Computed values

compound  space group  lab value  functional  result
CsAsTe  P4̄2₁c  -  r²SCAN+rVV10  theoretical density 4.19 g/cm³; decomposition energy (negative if stable) 49 meV/atom; cohesive energy (E_coh) 2.81 eV atom⁻¹
Ag2In2TiS4  P42/mcm  -  r²SCAN+rVV10  theoretical density 4.62 g/cm³; cohesive energy (E_coh) 3.83 eV atom⁻¹
YS2  P4/nmm  YS2 (phase not stated): density 4.25 g/cm³  vdW-DF3-opt2  theoretical density 4.37 g/cm³; decomposition energy (negative if stable) 39 meV/atom; density of states at the Fermi level 0.16 per eV per atom
In2GaAlSiTe4  P1  -  r²SCAN+rVV10  theoretical density 5.11 g/cm³; decomposition energy (negative if stable) 35 meV/atom; cohesive energy (E_coh) 3.35 eV atom⁻¹
Mn4GaAl5  C2/m  -  r2SCAN  theoretical density 4.66 g/cm³; decomposition energy (negative if stable) 67 meV/atom; cohesive energy (E_coh) 3.58 eV atom⁻¹; density of states at the Fermi level 0.42 per eV per atom
BiIrS  P213  density 12.41 g/cm³ (pyrite type, 298 K, ordered, X-ray density)  r2SCAN  theoretical density 12.15 g/cm³; decomposition energy (negative if stable) -29 meV/atom; cohesive energy (E_coh) 4.44 eV atom⁻¹
CsLiBe2I6  P1  -  r²SCAN+rVV10  theoretical density 4.32 g/cm³; decomposition energy (negative if stable) -3 meV/atom; cohesive energy (E_coh) 2.93 eV atom⁻¹
Ca4Tm2Pb2CO  P4/mmm  -  revTPSS  theoretical density 6.86 g/cm³; density of states at the Fermi level 0.06 per eV per atom
PtGeS  Pca2₁  -  r2SCAN  theoretical density 9.70 g/cm³; decomposition energy (negative if stable) -213 meV/atom; cohesive energy (E_coh) 4.85 eV atom⁻¹
Hf4Te3Se3S2  P3m1  -  r2SCAN  theoretical density 6.79 g/cm³; decomposition energy (negative if stable) 16 meV/atom
BeP₂  C222₁  BeP2 (phase not stated): density 2.49 g/cm³  r2SCAN  theoretical density 2.29 g/cm³; cohesive energy (E_coh) 3.85 eV atom⁻¹
Al₄VTiB₁₂  P6/mmm  -  r2SCAN  theoretical density 3.73 g/cm³; decomposition energy (negative if stable) 21 meV/atom; cohesive energy (E_coh) 5.77 eV atom⁻¹; density of states at the Fermi level 0.17 per eV per atom
La₃SrTe₄  Pm3̄m  -  r²SCAN+rVV10  theoretical density 6.15 g/cm³; decomposition energy (negative if stable) 22 meV/atom; cohesive energy (E_coh) 4.95 eV atom⁻¹; density of states at the Fermi level 0.53 per eV per atom
chalcopyrite-type CuPN₂  -  -  r2SCAN  theoretical density 5.32 g/cm³; decomposition energy (negative if stable) 16 meV/atom; cohesive energy (E_coh) 4.48 eV atom⁻¹
GaCoNbLi  F4̄3m  -  r2SCAN  theoretical density 7.45 g/cm³; decomposition energy (negative if stable) -1 meV/atom; cohesive energy (E_coh) 4.20 eV atom⁻¹
Cd₂CaP₂  P3̄m1  density 4.87 g/cm³ (CaAl2Si2 type, X-ray density, X-ray diffraction)  r2SCAN  theoretical density 4.84 g/cm³; decomposition energy (negative if stable) -102 meV/atom; cohesive energy (E_coh) 2.92 eV atom⁻¹
Al₅Cd₃Ac₂  P4̄m2  -  r2SCAN  theoretical density 6.47 g/cm³; decomposition energy (negative if stable) -1 meV/atom; cohesive energy (E_coh) 3.20 eV atom⁻¹; density of states at the Fermi level 0.26 per eV per atom
AlFePrNaO₆  P2₁/m  -  r²SCANh  theoretical density 5.55 g/cm³; decomposition energy (negative if stable) 91 meV/atom
As₂TeS₂  C2  -  r²SCAN+rVV10  theoretical density 4.11 g/cm³; decomposition energy (negative if stable) 69 meV/atom; cohesive energy (E_coh) 3.02 eV atom⁻¹
In₂CdGeN₄  I4̄  -  r²SCAN+rVV10  theoretical density 6.88 g/cm³; decomposition energy (negative if stable) 43 meV/atom; cohesive energy (E_coh) 3.85 eV atom⁻¹
Cd₄BaSe₂S₃  P4̄m2  -  r²SCAN+rVV10  theoretical density 5.22 g/cm³; decomposition energy (negative if stable) 40 meV/atom; cohesive energy (E_coh) 3.28 eV atom⁻¹
RaBa2Cu2O5  Cmcm  -  r²SCAN+U  theoretical density 6.78 g/cm³; decomposition energy (negative if stable) 9 meV/atom
Al₂Mo₃Ge₄  C2  -  r2SCAN  theoretical density 7.77 g/cm³; decomposition energy (negative if stable) 7 meV/atom; density of states at the Fermi level 0.51 per eV per atom
NbTiC₂  I4₁/amd  -  r2SCAN  theoretical density 6.39 g/cm³; decomposition energy (negative if stable) -7 meV/atom; cohesive energy (E_coh) 7.43 eV atom⁻¹; density of states at the Fermi level 0.26 per eV per atom
Y₃Ge₇  C2/m  -  r2SCAN  theoretical density 6.13 g/cm³; cohesive energy (E_coh) 4.50 eV atom⁻¹; density of states at the Fermi level 0.27 per eV per atom
Zn₂Ge₃O₈  P4₃32  density 5.72 g/cm³ (ordered spinel, X-ray density)  r2SCAN  theoretical density 5.71 g/cm³; decomposition energy (negative if stable) 5 meV/atom; cohesive energy (E_coh) 4.65 eV atom⁻¹
In₄BeZnS₈  F4̄3m  -  r2SCAN  theoretical density 4.53 g/cm³; decomposition energy (negative if stable) 52 meV/atom; cohesive energy (E_coh) 3.56 eV atom⁻¹
Mg3Al8Si3P14  P1  -  PBEsol  theoretical density 2.32 g/cm³; decomposition energy (negative if stable) 11 meV/atom
Zn₂SrSb₂  P4/nmm  -  r²SCAN+rVV10  theoretical density 6.12 g/cm³; decomposition energy (negative if stable) 133 meV/atom; cohesive energy (E_coh) 2.64 eV atom⁻¹; density of states at the Fermi level 0.27 per eV per atom
VZn₂N₃  Imm2  -  r2SCAN  theoretical density 5.43 g/cm³; decomposition energy (negative if stable) -123 meV/atom; cohesive energy (E_coh) 4.26 eV atom⁻¹
W₂SiS₆  P3̄m1  -  optB86b-vdW  theoretical density 6.01 g/cm³; decomposition energy (negative if stable) 27 meV/atom
SnScS₂  R3̄m  -  r²SCAN+rVV10  theoretical density 4.00 g/cm³; decomposition energy (negative if stable) 115 meV/atom; cohesive energy (E_coh) 4.86 eV atom⁻¹; density of states at the Fermi level 0.15 per eV per atom